crystal, symmetry, functional, result
TlCm3O6, Cmc2_1, r2SCAN meta-GGA, per-atom electron population of the occupied Tl(6s) states 0.8; Tl 6s-band center vs. VBM (occupied states) -6.45 eV; per-atom electron population of the occupied Tl(6p) states 0.8; Tl 6p-band center vs. VBM (occupied states) -3.66 eV; per-atom curium 6d orbital population (occupied states) 1.2; mean energy of filled Cm 6d states referenced to the top of the valence band -3.36 eV
KCu2TaSe4, Ama2, r²SCAN+rVV10, per-atom electron population of the occupied K(3p) states 6.0; K 3p-band center vs. VBM (occupied states) -14.18 eV; per-atom electron population of the occupied Cu(3d) states 9.7; Cu 3d-band center vs. VBM (occupied states) -2.26 eV; per-atom electron population of the occupied Ta(5d) states 3.9; per-atom electron population of the occupied Se(4p) states 4.7
GaN5O14, I-4, r²SCAN+rVV10, per-atom electron population of the occupied Ga(4s) states 0.6; Ga 4s-band center vs. VBM (occupied states) -7.62 eV; per-atom electron population of the occupied Ga(4p) states 0.9; Ga 4p-band center vs. VBM (occupied states) -6.35 eV; per-atom electron population of the occupied N(2p) states 1.9; N 2p-band center vs. VBM (occupied states) -8.29 eV
Ca2OSb2Sc2, I4/mmm, r2SCAN meta-GGA, per-atom electron population of the occupied Sc(3d) states 1.8; barycentre of the filled part of the Sc 3d band referenced to the Fermi energy -2.70 eV; per-atom electron population of the occupied Sb(5s) states 1.7; barycentre of the filled part of the Sb 5s band referenced to the Fermi energy -10.23 eV; per-atom electron population of the occupied Sb(5p) states 4.6; barycentre of the filled part of the Sb 5p band referenced to the Fermi energy -3.31 eV
CCrTi, P-62m, r2SCAN meta-GGA, per-atom electron population of the occupied Ti(3d) states 2.9; barycentre of the filled part of the Ti 3d band referenced to the Fermi energy -2.61 eV; per-atom electron population of the occupied Cr(3d) states 5.1; barycentre of the filled part of the Cr 3d band referenced to the Fermi energy -2.50 eV; per-atom electron population of the occupied C(2p) states 3.4; barycentre of the filled part of the C 2p band referenced to the Fermi energy -4.31 eV
As6FePd, C2/m, r2SCAN meta-GGA, per-atom electron population of the occupied As(4p) states 3.3; barycentre of the filled part of the As 4p band referenced to the Fermi energy -3.87 eV
B2Nb2Ru5V, P4/mbm, r2SCAN meta-GGA, per-atom electron population of the occupied B(2p) states 2.5; barycentre of the filled part of the B 2p band referenced to the Fermi energy -4.79 eV
Cd2O8PaPu, Cmmm, r2SCAN meta-GGA, per-atom electron population of the occupied Pu(6d) states 1.6; Pu 6d-band center vs. VBM (occupied states) -3.58 eV; per-atom electron population of the occupied Pu(5f) states 4.7; Pu 5f-band center vs. VBM (occupied states) -1.99 eV; per-atom electron population of the occupied O(2p) states 4.6; O 2p-band center vs. VBM (occupied states) -2.32 eV
Ga7La2Ni, I4_1md, r2SCAN meta-GGA, per-atom electron population of the occupied La(5d) states 2.2; barycentre of the filled part of the La 5d band referenced to the Fermi energy -2.63 eV; per-atom electron population of the occupied La(4f) states 0.2; barycentre of the filled part of the La 4f band referenced to the Fermi energy -1.66 eV; per-atom electron population of the occupied Ni(3d) states 8.9; barycentre of the filled part of the Ni 3d band referenced to the Fermi energy -2.05 eV
LaPdSb3, Pbcm, r²SCAN+rVV10, per-atom electron population of the occupied Sb(5s) states 1.6; barycentre of the filled part of the Sb 5s band referenced to the Fermi energy -9.34 eV; per-atom electron population of the occupied Sb(5p) states 3.3; barycentre of the filled part of the Sb 5p band referenced to the Fermi energy -2.90 eV
C11H21AlO6, P-1, r²SCAN+rVV10, per-atom electron population of the occupied Al(3p) states 1.0; Al 3p-band center vs. VBM (occupied states) -4.39 eV; per-atom electron population of the occupied H(1s) states 0.7; H 1s-band center vs. VBM (occupied states) -5.36 eV; per-atom electron population of the occupied C(2p) states 2.8; C 2p-band center vs. VBM (occupied states) -4.96 eV
CuNi2Y, R-3m, r2SCAN meta-GGA, per-atom electron population of the occupied Y(4d) states 2.1; barycentre of the filled part of the Y 4d band referenced to the Fermi energy -2.48 eV; per-atom electron population of the occupied Ni(3d) states 8.9; barycentre of the filled part of the Ni 3d band referenced to the Fermi energy -1.72 eV; per-atom electron population of the occupied Cu(3d) states 9.7; barycentre of the filled part of the Cu 3d band referenced to the Fermi energy -3.18 eV